{"compound": "outward O transport at the C49-TiSi2(021) surface terminated by Si", "system": "axes a < c < b, the most weakly bound atom of an adsorbed layer of 4.9 O atoms/nm² (4 per cell), with the others left on the surface, from its most stable site up to 2.37 Å deep to that on the surface", "method": "RPBE + harmonic transition-state theory on rescaled rev-vdW-DF2 geometries and vibrations", "remark": "not checked against measurements; the real surface would probably be partly covered by its own adatoms", "log10 of the rate constant in s⁻¹ (200 °C)": 11.1, "log10 of the rate constant in s⁻¹ (300 °C)": 11.4, "log10 of the rate constant in s⁻¹ (400 °C)": 11.7}
{"compound": "outward N diffusion at the Al-terminated (110) surface of γ-TiAl", "system": "indices of the four-atom cell, 1.5 N atoms/nm², from its most stable site 2.15 to 5 Å deep to that up to 2.15 Å deep", "method": "BEEF-vdW + harmonic transition-state theory on rescaled rev-vdW-DF2 geometries and vibrations", "remark": "not checked against measurements", "log10 of the rate constant in s⁻¹ (200 °C)": -9.6, "log10 of the rate constant in s⁻¹ (300 °C)": -5.6, "log10 of the rate constant in s⁻¹ (400 °C)": -2.8}
{"compound": "in-diffusion of P at Mo/Si-terminated tetragonal MoSi2(110)", "system": "P coverage 1.9 nm⁻², inward, lowest-energy surface site → lowest-energy site at 2.15–4.3 Å depth", "method": "r2SCAN+rVV10 + harmonic transition-state theory on rescaled rev-vdW-DF2 geometries and vibrations", "remark": "not checked against measurements; a lower route may have been missed; the saddle leads to a state with a displaced host atom", "log10 of the rate constant in s⁻¹ (200 °C)": -68.2, "log10 of the rate constant in s⁻¹ (300 °C)": -54.1, "log10 of the rate constant in s⁻¹ (400 °C)": -44.3}
{"compound": "N out-diffusion at Al-terminated Al3Ti(110)", "system": "weakest-bound N_ads of 4 per cell (5.7 atoms nm⁻²), starting 2.15–5 Å below the surface and ending in the first 2.15 Å below it, both at minimum-energy sites, coadsorbates staying on the surface", "method": "BEEF-vdW + harmonic transition-state theory on rescaled rev-vdW-DF2 geometries and vibrations", "remark": "not checked against measurements; a lower route may have been missed", "log10 of the rate constant in s⁻¹ (200 °C)": 4.4, "log10 of the rate constant in s⁻¹ (300 °C)": 5.9, "log10 of the rate constant in s⁻¹ (400 °C)": 6.9}
{"compound": "Ta2O5 (amorphous)", "system": "reaction Ta-O + H2S → Ta-SH + H-O of one molecule with one Ta-O bond, for one 2.01 Å Ta–O bond chosen for its low-energy transition state, attacked Ta coordinated by 5 O, leaving O by 3 Ta, Ta–O–Ta angles 100° and 141° to that bond", "method": "transition-state theory on r2SCAN+rVV10", "remark": "not checked against measurements; a learned potential made the glass; the search is unsure in glasses with a metal; rough, as the saddle's unstable mode wasn't resolved; the attacked bond doesn't fully break; the product is barely a minimum; no tunnelling or back reaction", "log10 of the rate constant in s⁻¹ (once the molecule is beside the bond, 400 °C)": 7.2, "log10 of the rate per bond in s⁻¹ (in equilibrium with the gas at 1 bar, 400 °C)": -1.5, "log10 of the rate constant in s⁻¹ (once the molecule is beside the bond, 900 °C)": 9.5, "log10 of the rate per bond in s⁻¹ (in equilibrium with the gas at 1 bar, 900 °C)": 1.1}
{"compound": "ZrSiO4 (amorphous)", "system": "reaction Zr-O + NH3 → Zr-NH2 + H-O of one molecule with one Zr-O bond, attack at Zr 7-fold coordinated by O, leaving O 2-fold coordinated by Zr with a 116° bond angle, one 1.93 Å bond chosen for low TS and product energies", "method": "transition-state theory on r2SCAN+rVV10", "remark": "not checked against measurements; a learned potential made the glass; other bonds change too; may be several orders of magnitude too high; the search is unsure in glasses with a metal; the attacked bond doesn't fully break; no tunnelling or back reaction", "log10 of the rate constant in s⁻¹ (once the molecule is beside the bond, 25 °C)": 0.9, "log10 of the rate per bond in s⁻¹ (in equilibrium with the gas at 1 bar, 25 °C)": 0.9}
{"compound": "Al2SiO5 (amorphous)", "system": "reaction Al-O + H2 → Al-H + H-O of one molecule with one Al-O bond, attack at Al 4-fold coordinated by O, leaving O 2-fold coordinated by Al with a 126° bond angle, one 1.7 Å bond chosen for low TS and product energies", "method": "transition-state theory on r2SCAN+rVV10", "remark": "not checked against measurements; a learned potential made the glass; other bonds change too; the search is unsure in glasses with a metal; the attacked bond doesn't fully break; no tunnelling or back reaction", "log10 of the rate constant in s⁻¹ (once the molecule is beside the bond, 400 °C)": 7.0, "log10 of the rate per bond in s⁻¹ (in equilibrium with the gas at 1 bar, 400 °C)": 1.0, "log10 of the rate constant in s⁻¹ (once the molecule is beside the bond, 900 °C)": 9.2, "log10 of the rate per bond in s⁻¹ (in equilibrium with the gas at 1 bar, 900 °C)": 3.5}
{"compound": "WO3 (amorphous)", "system": "reaction W-O + HCl → W-Cl + H-O of one molecule with one W-O bond, at one 1.7 Å bond picked for a low transition state, with the attacked W bonded to 5 O, and the leaving O to 1 W", "method": "transition-state theory on r2SCAN+rVV10", "remark": "not checked against measurements; a learned potential made the glass; other bonds change too; its cells are open ones, with large voids; may be several orders of magnitude too high; the search is unsure in glasses with a metal; rough, as the saddle's unstable mode wasn't resolved; the attacked bond doesn't fully break; no tunnelling or back reaction", "log10 of the rate constant in s⁻¹ (once the molecule is beside the bond, 25 °C)": 9.1, "log10 of the rate per bond in s⁻¹ (in equilibrium with the gas at 1 bar, 25 °C)": 8.5}
{"compound": "inward diffusion of H at the ferromagnetic Ni(100) surface", "system": "1.8 H/nm², most stable subsurface site at depth ≤ 2.15 Å → most stable site at depth 2.15–4.3 Å, no tunneling correction", "method": "r2SCAN+rVV10 + harmonic transition-state theory on rescaled rev-vdW-DF2 geometries and vibrations", "remark": "the same calculation in rev-vdW-DF2 missed its lab check", "log10 of the rate constant in s⁻¹ (200 °C)": 8.7, "log10 of the rate constant in s⁻¹ (300 °C)": 9.5, "log10 of the rate constant in s⁻¹ (400 °C)": 10.0}
{"compound": "BPSG dielectric containing three boron and two phosphorus atoms per 14 silicon atoms (represented by Si28B6P4O75)", "system": "reaction B-O + HBr → B-Br + H-O of one molecule with one B-O bond, one typical site, d(B–O) = 1.38 Å, ∠B–O–P = 142°, attacked B coordination 3 O, leaving O coordination 1 B + 1 P", "method": "transition-state theory on r2SCAN+rVV10", "remark": "not checked against measurements; the glass is a bond-switching model; may be several orders of magnitude too high; a higher saddle may lie on the way; no tunnelling or back reaction", "log10 of the rate constant in s⁻¹ (once the molecule is beside the bond, 25 °C)": -14.4, "log10 of the rate per bond in s⁻¹ (in equilibrium with the gas at 1 bar, 25 °C)": -21.7}
{"compound": "inward diffusion of N at the stepped Rh(211) surface", "system": "the most weakly bound atom of an adsorbed layer of 9.9 N atoms/nm² (7 per cell), with the others left on the surface, from its most stable site up to 2.15 Å deep to that 2.15 to 4.3 Å deep", "method": "BEEF-vdW + harmonic transition-state theory on rescaled rev-vdW-DF2 geometries and vibrations", "remark": "not checked against measurements; a whole plane shifted sideways, so it may depend on the slab's size", "log10 of the rate constant in s⁻¹ (200 °C)": 0.1, "log10 of the rate constant in s⁻¹ (300 °C)": 2.4, "log10 of the rate constant in s⁻¹ (400 °C)": 3.9}
{"compound": "Hf2Si2O5N2 (amorphous)", "system": "reaction Hf-O + NH3 → Hf-NH2 + H-O of one molecule with one Hf-O bond, at one 2.24 Å bond chosen for a low-lying TS, where the attacked Hf has 6 O neighbors and the leaving O has 1 Si and 2 Hf, at 98° and 142° to the bond", "method": "transition-state theory on r2SCAN+rVV10", "remark": "not checked against measurements; a learned potential made the glass; other bonds change too; the search is unsure in glasses with a metal; includes the molecule's move from another atom, where it may react more easily; no tunnelling or back reaction", "log10 of the rate constant in s⁻¹ (once the molecule is beside the bond, 400 °C)": 11.5, "log10 of the rate constant in s⁻¹ (once the molecule is beside the bond, 900 °C)": 12.2}
{"compound": "inward diffusion of F at the Sc-terminated ScSi(010) surface", "system": "axes c < a < b, 1.7 F atoms/nm², from its most stable site on the surface to that up to 2.15 Å deep", "method": "BEEF-vdW + harmonic transition-state theory on rescaled rev-vdW-DF2 geometries and vibrations", "remark": "not checked against measurements; the saddle leads to a state with a displaced host atom", "log10 of the rate constant in s⁻¹ (200 °C)": -27.3, "log10 of the rate constant in s⁻¹ (300 °C)": -20.4, "log10 of the rate constant in s⁻¹ (400 °C)": -15.5}
{"compound": "inward diffusion of S at the ferromagnetic Co(0001) surface", "system": "2.1 S atoms/nm², from its most stable site on the surface to that 2.15 to 4.3 Å deep", "method": "BEEF-vdW + harmonic transition-state theory on rescaled rev-vdW-DF2 geometries and vibrations", "remark": "not checked against measurements; the saddle leads to a state with a displaced host atom", "log10 of the rate constant in s⁻¹ (200 °C)": -35.7, "log10 of the rate constant in s⁻¹ (300 °C)": -27.2, "log10 of the rate constant in s⁻¹ (400 °C)": -21.3}